LiAgH2O2 (Pma2) was studied in PW91, where its effective mass of electrons equals 1.31 mₑ. Pb8C7Ge (P3m1) was studied in PBE, where its average DOS within approximately ±0.4 eV of the Fermi level equals 0.203 states/eV per atom. In5NAs4 (R3m) was studied in PET-OMat-S (machine-learned potential), where its volume per atom equals 26.8 Å³ per atom. NaLaSn2S6 (P4/mmm) was studied in PBEsol, where its E_f equals -0.81 eV atom⁻¹. LiIn2Ge2 (I41/amd) was studied in PBE, where its volume per atom equals 24.1 Å³ per atom. Sn3Ge3N8 (Imm2) was studied in MACE-MPA-0+D3(BJ) (machine-learned potential), where its lowest optical phonon frequency at Γ (imaginary shown as negative) equals 108.1 cm-1. Na2SeO (P-6m2) was studied in PBE, where its volume per atom equals 19.8 Å³ per atom. V2SSe3 (P3m1) (-2% equibiaxial strain in (0001)) was studied in PBE+D3(BJ), where its ε_zz (z normal to the (0001) plane) equals 1.220 %. zinc-blende aluminum nitride (uniaxial strain ε = -2% along [001]) was studied in PBE, where its strain energy E_s equals 2.327 meV per atom and its uniaxial normal stress (compression negative) equals -3.324 GPa. Within PBE, Sc3BPb (Pm-3m) (remark: without LO-TO splitting) is found to have a highest phonon wavenumber at q = 0 (without LO–TO splitting) of 459 cm-1. Zn2SSe (P-4m2) was studied in PBE, where its relative energy vs. R3m ordering equals -2.748 meV per atom. MgRh6P4 (P-6m2) was studied in PBEsol, where its average DOS within approximately ±0.4 eV of the Fermi level equals 0.438 states/eV per atom. Within PET-OMat-S (machine-learned potential), BaNi2GeSn (I4mm) (+3% uniaxial strain along [110]) is found to have a volume per atom of 22.3 Å³ per atom. ScBiO2S (I4mm) was studied in PBE (remark: doubtful), where its directionally averaged hole effective mass (harmonic mean) equals 0.627 mₑ. Mn6GaCuN2 (Fm-3m) was studied in LDA, where its E_f equals -0.37 eV atom⁻¹. cubic perovskite barium germanate (Pm-3m) (external pressure of 4 GPa) was studied in MACE-MPA-0 (machine-learned potential), where its volume per atom equals 12.3 Å³ per atom.